Computed values

alpha-cristobalite SiO₂ (101) surface carrying 4.9 × 10¹⁴ single silanols/cm², band of the Hf-Cl stretch of Cl bonded to Hf (the lower in wavenumber of 2 such; one mode per cell) at the reacting site after the step O-HfCl3* + N2H4 → O-HfCl2(NHNH2)* + HCl (earlier: HfCl4 binds at O-H and loses Cl as HCl), 1.6 nm² supercell | rev-vdW-DF2 (remark: the product may have lower forms) | mean length of the stretching bonds: 2.422 Å
hydrogen-terminated silicon (100)-(2×1) with one hydrogen atom at each end of every dimer, band of the antisymmetric B-Cl stretch of Cl bonded to B (one mode per cell) at the reacting site after the step Si-H* + BCl3 → Si-BCl2* + HCl, 1.2 nm² supercell | DFT-PBEsol (remark: the product may have lower forms) | mean length of the stretching bonds: 1.748 Å